Simulation summary

[RPBE//rev-vdW-DF2] COOH* dissociation to COH* + O* at the (10-11) surface of ruthenium: Ea from the adsorbed reactant = 0.72 eV
[optB88-vdW//rev-vdW-DF2] dissociation of adsorbed CH3OH to adsorbed CH3 and OH on the Rh(111) surface with CO preadsorbed at a coverage of 9.9 nm⁻², 1.01 nm² surface supercell (remark: the same calculation in rev-vdW-DF2 missed its lab check on clean surfaces' barriers; the barrier may be too high, as the path starts above the reactants' lowest state): Ea from the adsorbed reactant = 2.06 eV, ETS − E(separately adsorbed products) = 1.46 eV, transition-state level on the energy profile, with the gas-phase reactant as zero = 1.28 eV, transition-state energy relative to that on the clean surface, both referenced to the gas phase = 0.15 eV
[optB88-vdW//rev-vdW-DF2] dissociation of adsorbed NH3 into adsorbed NH2 and H on Cl-precovered Mo(110) (8.9 Cl atoms per nm²), 1.12 nm² surface supercell (remark: the same calculation in rev-vdW-DF2 missed its lab check on clean surfaces' barriers; the layer rearranges into a higher form than its reference, and a lower one may exist; the barrier may be too high, as the path starts above the reactants' lowest state): Ea from the adsorbed reactant = 1.37 eV, ETS − E(separately adsorbed products) = 1.25 eV
[r2SCAN+rVV10//rev-vdW-DF2] CH3C* dissociation to CH2C* + H* at the (211) surface of iridium (remark: the same calculation in rev-vdW-DF2 missed its lab check): Ea from the adsorbed reactant = 0.50 eV
[r2SCAN+rVV10//rev-vdW-DF2] *SiF3CH3 → *SiF2CH3 + *F on C54-TiSi2(111) (Si-terminated) (remark: the same calculation in rev-vdW-DF2 missed its lab check): Ea from the adsorbed reactant = 1.01 eV, transition-state level on the energy profile, with the gas-phase reactant as zero = 0.72 eV